First-principles data

According to r2SCAN+rVV10, tetragonal Zr2Sn (space group I4/mcm) has a volume of 22.7 Å³/atom.
At the HSEsol level, monoclinic MgGa2Te2Se2 (space group C2) shows a calculated least direct gap of 2.34 eV, a calculated band gap with spin-orbit coupling of 2.17 eV, a density of 4.86 g/cm³ and an energy above competing phases of 31 meV/atom.
At the r2SCAN meta-GGA level, monoclinic Gd7LuNb8O32 (space group C2) (remark: the magnetic order is undecided) shows a largest atomic moment of 6.88 μB, a magnetisation of 0.13 T and a lead of parallel spins over the best other order of -1 meV per magnetic atom.
At the DFT (PBEsol) level, monoclinic La6As5Te (space group C2/m) shows a shear modulus of 41 GPa and a Young's modulus of 102 GPa.
According to r2SCAN meta-GGA, trigonal Ba24CrTe15O72 (space group P3m1) has a density of 6.25 g/cm³, an energy above competing phases of 9 meV/atom and a cohesive energy of 4.78 eV/atom.
At the r2SCAN+rVV10 level, tetragonal CuAlSnS4(1 1 0) surface (space group P4122) shows a surface energy of 0.67 J/m2.
According to r2SCAN meta-GGA, V_O (q = 0) in triclinic Bi3TaO7 (space group P-1) (O-rich growth conditions) has a defect formation energy of 3.39 eV.
According to r2SCAN+rVV10, triclinic Hg7Cd8TaSe8S8 (space group P1) (remark: the magnetic order is undecided) has a largest atomic moment of 0.83 μB, a magnetisation of 0.00 T, a size of the spin polarisation at Fermi level of 0.00 % and a lead of parallel spins over the best other order of -2 meV per magnetic atom.